compound  space group  method  formation energy [eV/atom]
Mn3In5O12  P-6m2  DFT-r2SCAN  -1.91
monoclinic CaLaScHfO6  P21, monoclinic  DFT-r2SCAN  -3.74
monoclinic Cu2MoO3  C2/m, monoclinic  DFT-r2SCAN  -1.15
orthorhombic ScGaHfO5  Pnma, orthorhombic  r2SCAN+rVV10  -3.29
trigonal Ta5N3  P31m, trigonal  DFT-r2SCAN  -1.02
tetragonal Mg2Ta9Be36C28  P4/mmm, tetragonal  DFT-r2SCAN  -0.34
monoclinic GaNbO3  C2/m, monoclinic  DFT-r2SCAN  -2.29
trigonal Al2HfSe5  P3m1, trigonal  r2SCAN+rVV10  -1.19